formula; space group; case; functional; result; experiment
Al3As3InP; Cm; Se_As center (site 6 of 6), 1 out of 18; PBE; "a 7.105 Å; unit-cell edge length b 4.103 Å; lattice constant c 26.83 Å; mean dopant-site bond length (CN = 4) 2.585 Å; change in cell volume per atom 0.575 %"; -
PdPtSi2; Pmn21; -; PBE; "a 3.579 Å; unit-cell edge length b 5.620 Å; lattice constant c 6.049 Å; ρ_calc 9.761 g/cm³; average nearest-neighbor distance ⟨d_NN⟩ 2.443 Å; shortest nearest-neighbor distance 2.433 Å"; -
beta-Ge3N4; P63/m; Sb substituting for Ge, 1 in 12; PBEsol; "a 8.106 Å; lattice constant c 3.130 Å; change in cell volume per atom 2.792 %"; -
pyrite-type PtBi2; Pa-3; -; r2SCAN; "a 6.770 Å; ρ_calc 13.12 g/cm³; average nearest-neighbor distance ⟨d_NN⟩ 2.799 Å; avg. distance from Bi to its 4 NNs 2.856 Å"; a = 6.702 Å (pyrite), density = 13.526 g/cm³ (pyrite, 298 K)
CdNiSn2; P-3m1; -; PBEsol; "a 4.210 Å; lattice constant c 5.383 Å; ρ_calc 8.210 g/cm³; average nearest-neighbor distance ⟨d_NN⟩ 2.639 Å; shortest nearest-neighbor distance 2.622 Å"; -
AlAs2In; P1; -; r2SCAN; "a 4.148 Å; unit-cell edge length b 6.821 Å; lattice constant c 11.00 Å"; -
HfN4Ti3; P4/mmm; C_N center (next to 6 Ti), dopant: C, 25%; PBE; "a 3.085 Å; lattice constant c 8.734 Å; mean dopant-site bond length (CN = 6) 2.135 Å; change in cell volume per atom 1.551 %"; -
AsGaInSb; Pmm2; -; PBEsol; "a 4.287 Å; unit-cell edge length b 4.326 Å; lattice constant c 6.124 Å"; -
NbO4Ti; Cmmm; -; PBEsol; "a 6.621 Å; unit-cell edge length b 6.757 Å; lattice constant c 2.955 Å; ρ_calc 5.145 g/cm³; average nearest-neighbor distance ⟨d_NN⟩ 1.982 Å; avg. distance from Nb to its 6 NNs 2.021 Å"; -
zinc-blende HgSe; F-43m; As substituting for Se, 1 in 16; r2SCAN; "a 6.174 Å; mean dopant-site bond length (CN = 4) 2.552 Å; change in cell volume per atom -0.472 %"; -
GaN6Sc4Y; P2/m; -; PBEsol; "a 5.522 Å; unit-cell edge length b 3.187 Å; lattice constant c 7.842 Å; β (conventional cell) 91.05 °"; -
BiSbTe3; R3m; -; PBE+D3(BJ); "a 4.329 Å; lattice constant c 30.02 Å"; -
Al6As2P3Sb; P3m1; Si_As center (site 2 of 2), dopant: Si, 25%; PBE; "a 3.997 Å; lattice constant c 20.05 Å; mean dopant-site bond length (CN = 4) 2.484 Å; change in cell volume per atom -0.170 %"; -
SnO2; -; (110) film, about 7 Å thick; PBE; "a 5.734 Å; unit-cell edge length b 10.36 Å; average nearest-neighbor distance ⟨d_NN⟩ 2.025 Å; vertical distance between the top and bottom atoms 6.078 Å"; -
AlN2Sc; R-3m; C_N center, 1 out of 14; PBE; "a 3.073 Å; lattice constant c 14.81 Å; mean dopant-site bond length (CN = 6) 2.174 Å; change in cell volume per atom 0.947 %"; -
CN2Zr3; I4/mmm; O_N center, dopant: O, 10%; r2SCAN; "a 3.271 Å; lattice constant c 13.94 Å; mean dopant-site bond length (CN = 6) 2.398 Å; change in cell volume per atom 0.104 %"; -